{"compound": "beta-N4Si3", "space_group": "P63/m", "system": "O–B complex (O_i–B_Si)", "method": "DFT-r2SCAN", "remark": "B_Si–O_i can rearrange into a lower defect", "metastable double acceptor level (-1/-2) above E_v [eV]": 3.02}
{"compound": "NaCl-type BiNd(111) surface", "system": "outermost layer half a layer of Bi, subsurface Nd", "method": "r2SCAN+rVV10", "surface energy per unit area [J m-2]": 1.44}
{"compound": "CdMg5S6(111) surface", "space_group": "C2/m", "system": "outermost layer Mg2S2, subsurface MgCdS2, from the bulk band edges", "method": "DFT-HSE06", "electron affinity (EA) [eV]": 2.74}
{"compound": "xenotime YPO4", "space_group": "I41/amd", "system": "Cl on O's site, in the growth that favours it most", "method": "r2SCAN with HSE06 band edges", "defect formation energy at the valence band maximum (q = +1) [eV]": -0.95, "defect formation energy at the valence band maximum (q = 0) [eV]": 3.93, "defect formation energy at the valence band maximum (q = -1) [eV]": 8.04}
{"compound": "HoGa2", "space_group": "P6/mmm", "system": "(10-10) surface, ending in half a plane of Ho over Ga", "method": "DFT-r2SCAN", "Δz of surface Ho (positive away from the slab center) [Å]": -0.21}
{"compound": "2H-AlN", "system": "N–Hf complex (N_i–Hf_Al)", "method": "DFT-HSE06", "remark": "another spin is within 0.1 eV", "spin magnetic moment in the +2 charge state [Bohr magnetons]": 2}
{"compound": "chalcopyrite GaInP2(110) surface", "system": "outermost layer P, subsurface InGa, from the bulk band edges", "method": "DFT-HSE06", "E_vac − E_VBM [eV]": 5.66}
{"compound": "BeMgP4Sn2(101) surface", "space_group": "I-4", "system": "outermost layer half a layer of Mg, subsurface P, from the bulk band edges", "method": "DFT-r2SCAN", "E_vac − E_VBM [eV]": 4.97}
{"compound": "AsOSbSr4", "space_group": "I4mm", "system": "Se at the As position", "method": "DFT-HSE06", "donor level (+1/0) above E_v [eV]": 1.73, "donor level (+1/0) below E_c [eV]": 0.01}
{"compound": "FePd7", "space_group": "I4/mmm", "system": "(114) surface, ending in FePd7 over FePd7", "method": "DFT-r2SCAN", "local moment on the palladium atoms nearest the surface [Bohr magnetons]": 0.30, "local moment on the iron atoms nearest the surface [Bohr magnetons]": 3.60}
{"compound": "Ba3LiO9Ru2(001) surface", "space_group": "Cmcm", "system": "outermost layer Li, subsurface BaO3, from the bulk band edges", "method": "DFT-HSE06", "E_vac − E_VBM [eV]": 4.68}
{"compound": "Ti4CN3", "space_group": "Pm-3m", "system": "dilute Al solute", "method": "DFT-r2SCAN", "remark": "it replaces Ti; with a chemical potential of -2.13 eV for the replaced atom", "ΔH_sol (elemental solute reference) [eV]": -0.52}
{"compound": "ScRe2", "space_group": "P63/mmc", "system": "(0001) surface, ending in half a plane of Re over Sc", "method": "DFT-r2SCAN", "directionally averaged tensile surface stress [N/m]": 2.5}
{"compound": "SbTh(111) surface", "space_group": "Fm-3m", "system": "outermost layer half a layer of Sb, subsurface Th", "method": "r2SCAN+rVV10", "directionally averaged tensile surface stress [N/m]": 1.3}
{"compound": "Au3Ga5Sr2", "space_group": "Ibam", "system": "neutral vacancy on the Ga sublattice, 4b position, fractional coordinates (0.5, 0, 0.25), gallium-rich conditions", "method": "DFT-r2SCAN", "formation energy of the unrelaxed defect [eV]": 1.06}
{"compound": "LuO9Ta3(10-2) surface", "space_group": "P21/m", "system": "outermost layer 2 O, subsurface 2 O and O, from the bulk band edges", "method": "DFT-r2SCAN", "electron affinity (EA) [eV]": 4.03}
{"compound": "Al2Ca2HMnO13Si3(001) surface", "space_group": "P21/m", "system": "outermost layer H (out of O2H), subsurface O, O (out of CaO) and 2 Al, from the bulk band edges", "method": "r2SCAN+U", "E_vac − E_VBM [eV]": 6.24}
{"compound": "Mg2Ge0.486Si0.514", "space_group": "Fm-3m", "system": "random alloy", "method": "DFT-r2SCAN", "V/N [Å³/atom]": 21.4}
{"compound": "Sn0.952Mo0.048S2", "space_group": "P-3m1", "system": "random alloy", "method": "r2SCAN+rVV10", "V/N [Å³/atom]": 23.0}
{"compound": "AgP2ScSe6", "space_group": "P-31c", "system": "vacancy on the Ag sublattice, under the most favorable growth conditions for the defect", "method": "r2SCAN+rVV10 with HSE06 band edges", "remark": "From another starting structure this defect rearranged the whole cell, so a lower form exists, its energies are upper limits, and its levels may be wrong", "formation energy with the Fermi level at midgap [eV]": -0.65}
{"compound": "chalcopyrite CdSnP2", "space_group": "I-42d", "system": "neutral P vacancy, P-rich", "method": "r2SCAN+rVV10", "formation energy [eV]": 1.82}
{"compound": "Fe3GeTe2", "space_group": "P63/mmc", "method": "r2SCAN+rVV10", "monolayer thickness excluding van der Waals radii [Å]": 5.22, "relaxation strain of the exfoliated layer [%]": 0.0, "layer-to-layer distance in the crystal [Å]": 8.28, "distance of closest approach between atoms of different layers [Å]": 3.85}
{"compound": "Ag2CaO4", "space_group": "I41/a", "system": "F at the O position", "method": "r2SCAN with HSE06 band edges", "remark": "further charges may be stable", "number of unpaired electrons (q = +1)": 0.00, "number of unpaired electrons (q = 0)": 1}
{"compound": "CeI4Sr(11-1) surface", "space_group": "C2/c", "system": "outermost layer half a layer of I, subsurface I", "method": "DFT-r2SCAN", "Δz of surface I (positive away from the slab center) [Å]": -0.01}